First-principles data

CsSbO(OH)4 [I222, no. 23] | DFT-HSE06 | computed band gap with spin-orbit coupling: 4.99 eV | energy above competing phases: 34 meV/atom